Simulation summary

| formula | space group | system | method | remark | electron affinity [eV] |
|---|---|---|---|---|---|
| CdAl<sub>4</sub>Sb<sub>4</sub>S (11-20) | R3m | 8.7 Å film | HSE | - | 3.8 |
| Cs2ReFBr5 | I4mm | (100) surface, 3.7 Å film | HISS | not the ground state | 3.2 |
| Sb<sub>2</sub>S<sub>2</sub>Te | R3m | 2D sheet, 2 layers | HSE06+D3(BJ) | doubtful | 4.0 |
| Hf<sub>2</sub>ZrTiSe<sub>8</sub> | P2/m | 2D sheet, 1 layer | HISS+SOC | - | 5.0 |
| InGa<sub>5</sub>Te<sub>3</sub>Se<sub>3</sub> | - | neutral vacancy on the selenium sublattice (site 1 of 3) in a sheet, 36-atom cell | HSE | doubtful | 3.4 |
| YClBr2 | C2/m | sheet, 3 layers | HSE06+D3(BJ) | - | 3.1 |
| BaCuAs (001) | P2<sub>1</sub>3 | 9.9 Å film | HSE | - | 1.8 |
| SrAg<sub>2</sub>Te<sub>2</sub> (10-11) | P-3m1 | 3.5 Å film | N12 | - | 3.0 |
| FeBi<sub>2</sub>SnO<sub>6</sub> (010) | P2<sub>1</sub>/c | 6.0 Å film | HSE12s | - | 2.9 |
| NaF<sub>3</sub> (11-20) | R-3m | 5.6 Å film | HLE17 | - | 7.7 |
| PaCl4 | - | (001) film, about 8 Å thick, with I for the outermost Cl | HISS | - | 3.9 |
| La2WO6 | Pmn21 | (100) surface, 11.0 Å film | GGA-PBEsol | - | 4.2 |
| In<sub>2</sub>Ga<sub>2</sub>Se<sub>3</sub>Te | - | neutral vacancy on the selenium sublattice (site 2 of 3) in a sheet, 32-atom cell | GGA-PBEsol | doubtful | 4.5 |
| Pb<sub>6</sub>S<sub>2</sub>SeTe<sub>3</sub> (010) | C2/m | 13.2 Å film | vdW-DF2 | - | 4.1 |
| BiGaO<sub>3</sub> (100) | Pnma | 8.4 Å film | SCAN+rVV10 | - | 3.2 |
| Cd<sub>4</sub>ZnO<sub>5</sub> (11-20) | R3m | 7.0 Å film | HISS | - | 4.5 |
| GaAlSeS | P-3m1 | sheet, 2 layers | DFT-LDA | - | 4.7 |
| MgZn<sub>2</sub>Se<sub>2</sub>Te (010) | Cm | 4.2 Å film | MS0 | - | 3.0 |
| Cu2CdSiS4 | I-42m | (100) surface, 8.1 Å film | r²SCAN | - | 5.4 |
| LuHOSe (100) | P2<sub>1</sub>/m | 15.2 Å film | HSE | - | 2.4 |
| Na<sub>2</sub>InGaSe<sub>4</sub> (100) | I-4 | 13.4 Å film | r²SCAN | - | 4.1 |
| InGa<sub>2</sub>AlO<sub>6</sub> (001) | C2/c | 10.4 Å film | r²SCAN | - | 4.8 |
| GaBiO<sub>4</sub> (010) | Cmmm | 10.1 Å film | HSE12 | - | 7.3 |
| Pb<sub>4</sub>SnS<sub>5</sub> (11-20) | R-3m | 8.3 Å film | TASK | - | 2.4 |